{"formula": "TiRhIrIn", "sg": "I4̄m2", "case": "Mössbauer hyperfine parameters of 193Ir", "xc": "r2SCAN", "Ir Mössbauer ΔEQ [mm/s]": 1.26, "Ir-site Vzz [×10²¹ V/m²]": 8.17, "Ir-site field-gradient asymmetry parameter": 0.00}
{"formula": "CsAu(NH3)", "sg": "C2/c", "case": "197Au Mössbauer spectrum", "xc": "r2SCAN", "Au Mössbauer ΔEQ [mm/s]": 1.91, "Au-site Vzz [×10²¹ V/m²]": 16.9, "Au-site field-gradient asymmetry parameter": 0.65}
{"formula": "CaAgAu", "sg": "C2/m", "case": "Mössbauer hyperfine parameters of 197Au", "xc": "r2SCAN", "Au Mössbauer ΔEQ [mm/s]": 1.99, "Au-site Vzz [×10²¹ V/m²]": 17.6, "Au-site field-gradient asymmetry parameter": 0.64}
{"formula": "RhIr₂Zn₅", "sg": "I4/mmm", "case": "Mössbauer hyperfine parameters of 193Ir", "xc": "r2SCAN", "Ir Mössbauer ΔEQ [mm/s]": 2.71, "Ir-site Vzz [×10²¹ V/m²]": 17.5, "Ir-site field-gradient asymmetry parameter": 0.18}
{"formula": "Cs3Ir2H9", "sg": "P63/mmc", "case": "193Ir Mössbauer spectrum", "xc": "r2SCAN", "Ir Mössbauer ΔEQ [mm/s]": -3.22, "Ir-site Vzz [×10²¹ V/m²]": -20.9, "Ir-site field-gradient asymmetry parameter": 0.00}
{"formula": "CaAu2Ge2", "sg": "I4/mmm", "case": "197Au Mössbauer spectrum", "xc": "r2SCAN", "Au Mössbauer ΔEQ [mm/s]": -0.40, "Au-site Vzz [×10²¹ V/m²]": -3.76, "Au-site field-gradient asymmetry parameter": 0.00}
{"formula": "KAuS", "sg": "Cmcm", "case": "Mössbauer hyperfine parameters of 197Au", "xc": "r2SCAN+rVV10", "Au Mössbauer ΔEQ [mm/s]": -5.74, "Au-site Vzz [×10²¹ V/m²]": -54.1, "Au-site field-gradient asymmetry parameter": 0.06}
{"formula": "Ca₅Pt₄Au", "sg": "P4/mmm", "case": "Mössbauer hyperfine parameters of 197Au", "xc": "r2SCAN", "Au Mössbauer ΔEQ [mm/s]": -0.06, "Au-site Vzz [×10²¹ V/m²]": -0.53, "Au-site field-gradient asymmetry parameter": 0.00}
{"formula": "TaV₅Ir₂", "sg": "P4̄m2", "case": "Mössbauer hyperfine parameters of 193Ir", "xc": "r2SCAN", "Ir Mössbauer ΔEQ [mm/s]": -0.53, "Ir-site Vzz [×10²¹ V/m²]": -3.41, "Ir-site field-gradient asymmetry parameter": 0.10}
{"formula": "La₉Rh₄Ir₂", "sg": "P3̄c1", "case": "Mössbauer hyperfine parameters of 193Ir", "xc": "r2SCAN", "Ir Mössbauer ΔEQ [mm/s]": -1.95, "Ir-site Vzz [×10²¹ V/m²]": -12.7, "Ir-site field-gradient asymmetry parameter": 0.00}
{"formula": "La₃Ag₉Au₂", "sg": "Immm", "case": "Mössbauer hyperfine parameters of 197Au", "xc": "r2SCAN", "Au Mössbauer ΔEQ [mm/s]": 1.75, "Au-site Vzz [×10²¹ V/m²]": 16.5, "Au-site field-gradient asymmetry parameter": 0.02}
{"formula": "ScHfFeIr", "sg": "F4̄3m", "case": "Mössbauer hyperfine parameters of 193Ir", "xc": "r2SCAN", "Ir Mössbauer ΔEQ [mm/s]": -0.42, "Ir-site Vzz [×10²¹ V/m²]": -2.74, "Ir-site field-gradient asymmetry parameter": 0.00}
{"formula": "EuIr₃Ge₇", "sg": "R3̄c", "case": "Mössbauer hyperfine parameters of 193Ir", "xc": "r2SCAN", "Ir Mössbauer ΔEQ [mm/s]": 1.40, "Ir-site Vzz [×10²¹ V/m²]": 8.36, "Ir-site field-gradient asymmetry parameter": 0.72}
{"formula": "Fe5IrAl6", "sg": "Cmmm", "case": "193Ir Mössbauer spectrum", "xc": "r2SCAN", "Ir Mössbauer ΔEQ [mm/s]": 3.61, "Ir-site Vzz [×10²¹ V/m²]": 22.9, "Ir-site field-gradient asymmetry parameter": 0.35}
{"formula": "La5Ir2O12", "sg": "C2/m", "case": "193Ir Mössbauer spectrum", "xc": "r2SCAN", "Ir Mössbauer ΔEQ [mm/s]": -2.06, "Ir-site Vzz [×10²¹ V/m²]": -13.2, "Ir-site field-gradient asymmetry parameter": 0.24}
{"formula": "Sr₂PdAuIn₄", "sg": "Amm2", "case": "Mössbauer hyperfine parameters of 197Au", "xc": "r2SCAN", "Au Mössbauer ΔEQ [mm/s]": 1.22, "Au-site Vzz [×10²¹ V/m²]": 10.0, "Au-site field-gradient asymmetry parameter": 0.97}
{"formula": "Mg₁₀AuBi₄", "sg": "I4/m", "case": "Mössbauer hyperfine parameters of 197Au", "xc": "r2SCAN+rVV10", "Au Mössbauer ΔEQ [mm/s]": 0.07, "Au-site Vzz [×10²¹ V/m²]": 0.64, "Au-site field-gradient asymmetry parameter": 0.00}
{"formula": "Au₂ZnAl", "sg": "C2/m", "case": "Mössbauer hyperfine parameters of 197Au", "xc": "r2SCAN", "Au Mössbauer ΔEQ [mm/s]": 0.30, "Au-site Vzz [×10²¹ V/m²]": 2.48, "Au-site field-gradient asymmetry parameter": 0.97}
{"formula": "NaAu(CN₃S₂)₂·3H₂O", "sg": "P1̄", "case": "Mössbauer hyperfine parameters of 197Au", "xc": "r2SCAN+rVV10", "Au Mössbauer ΔEQ [mm/s]": -5.56, "Au-site Vzz [×10²¹ V/m²]": -51.9, "Au-site field-gradient asymmetry parameter": 0.25}
{"formula": "Ta2WAu", "sg": "Cmmm", "case": "197Au Mössbauer spectrum", "xc": "r2SCAN", "Au Mössbauer ΔEQ [mm/s]": 2.43, "Au-site Vzz [×10²¹ V/m²]": 19.9, "Au-site field-gradient asymmetry parameter": 1}
{"formula": "LaPd₄Au", "sg": "Cmmm", "case": "Mössbauer hyperfine parameters of 197Au", "xc": "r2SCAN", "Au Mössbauer ΔEQ [mm/s]": -3.20, "Au-site Vzz [×10²¹ V/m²]": -27.3, "Au-site field-gradient asymmetry parameter": 0.81}
{"formula": "Sc₂AuAl", "sg": "P4/mmm", "case": "Mössbauer hyperfine parameters of 197Au", "xc": "r2SCAN", "Au Mössbauer ΔEQ [mm/s]": -0.08, "Au-site Vzz [×10²¹ V/m²]": -0.76, "Au-site field-gradient asymmetry parameter": 0.00}
{"formula": "AuRhSe₄", "sg": "P2/m", "case": "Mössbauer hyperfine parameters of 197Au", "xc": "r2SCAN", "Au Mössbauer ΔEQ [mm/s]": 2.65, "Au-site Vzz [×10²¹ V/m²]": 24.4, "Au-site field-gradient asymmetry parameter": 0.35}
{"formula": "CaIrF₆", "sg": "C2/m", "case": "Mössbauer hyperfine parameters of 193Ir", "xc": "r2SCAN", "Ir Mössbauer ΔEQ [mm/s]": -7.18, "Ir-site Vzz [×10²¹ V/m²]": -46.6, "Ir-site field-gradient asymmetry parameter": 0.01}